DFT results

AuCuSi2 (P2/m) was studied in DFT-r2SCAN, where its lightness in the CIE L*a*b* color space equals 72, its CIELAB red-green coordinate a* equals 2, its colour coordinate b* equals -5 and its chroma C* equals 5.
Sn4AuNiSr2 (Amm2) was studied in DFT-r2SCAN, where its Ni–Sn nearest-neighbor distance equals 2.53 Å, its Au–Sn nearest-neighbor distance equals 2.68 Å, its Sr–Sn nearest-neighbor distance equals 3.44 Å and its Sr–Au nearest-neighbor distance equals 3.48 Å.
Within DFT-r2SCAN, YAg(SeO4)2 (R-3) is found to have an E_hull of 50 meV/atom, a cohesive energy of the solid of 4.23 eV per atom and a mass per unit volume of 4.78 g/cm³.
Within r2SCAN+rVV10, C12H10CuIN6 (P-1) is found to have an average net Bader charge per Cu atom of 0.53 e, an average net Bader charge per C atom of 0.34 e, an average net Bader charge per N atom of -0.96 e, an average net Bader charge per H atom of 0.16 e and an average net Bader charge per I atom of -0.49 e.
NiLaBaS3 (Cmcm) was studied in r2SCAN+rVV10, where its average spin moment ms per Ni site including the moments it induces equals 1 μB.
TaNb14Mo (P4/mmm) was studied in DFT-r2SCAN, where its unscreened Drude plasma energy equals 7.79 eV, its lowest plasmon energy equals 10.54 eV, its quasi-static Q_LSPR (−ε1/ε2) at 633 nm equals 0.11, its solar absorptance at zero transmittance equals 31 %, its daylight transmittance of a 10 nm film equals 21 % and its spectral width of the hyperbolic regime equals 0.00 eV.
Within r2SCAN + spin-orbit coupling, Rb3KZn2Sn2 (Pm) is found to have a magnitude of the valence-band spin splitting of 0.00 meV and a spin splitting of the conduction band of 0.00 meV.
Within DFT-r2SCAN, CuTi4N2 (Cmcm) is found to have a Fermi-level density of states of 0.49 per eV per atom.